Computed values

Calculations on SrPbHf2O6 (Imm2) (-2% uniaxial strain along [001]) with DFT (PBEsol) yield an atomic volume of 14 Å^3/atom. With PET-OMAD-S (machine-learned potential), we obtain for Zr₂VB₄ (Immm) (-1.2% (001) biaxial strain) an atomic volume of 11 Å^3/atom. Calculations on gamma-caesium lead triiodide (Pnma) with DFT (PBEsol) (remark: without LO-TO splitting) yield a top zone-centre optical mode of 116 cm-1. With vdW-DF2, we obtain for Sb₄Se₄TeS (P2/m) a lowest zone-center optical phonon frequency (negative if imaginary) of -57.91 cm-1. Calculations on Ta₂VCN₂ (Cm) (cell parameters taken from Ta₂NbCN₂) with DFT (PBEsol) yield an electrical resistivity at 300 K of 39 μΩ·cm. Calculations on W3Ta (Pm-3n) with OFR2 yield an atomic volume of 17 Å^3/atom. Calculations on Ru₃CdSiGe (I4/mmm) with BEEF-vdW yield a ΔEf of -0.2 eV per atom. With r2SCAN meta-GGA, we obtain for ZnSnAsSb (Cc) a cell length a of 8.616 Å, a unit-cell edge length b of 8.617 Å, a lattice parameter c of 7.453 Å, a ρ_calc of 5.591 g/cc, a mean NN distance of 2.555 Å and a β angle of the conventional unit cell of 125.2 deg. Calculations on RbAgSe (P4/nmm) with DFT-LDA (remark: without LO-TO splitting) yield a top zone-centre optical mode of 146 cm-1. With SevenNet-0 (machine-learned potential), we obtain for Li2PbF6 (P-31m) an elastic constant C44 of 27.98 GPa, a νH of 0.252, a polycrystalline longitudinal sound velocity of 3.785 km s⁻¹, a polycrystalline transverse sound velocity of 2.179 km s⁻¹ and a Debye characteristic temperature from elastic data of 314.1 K. Calculations on NaSr2InI6 (R3) with GAM (remark: doubtful: it includes the strain energy of another functional's geometry) yield a ΔEf of -1.4 eV per atom. With DFT (PBEsol), we obtain for SnZrICl₅ (P1) an atomic volume of 30 Å^3/atom.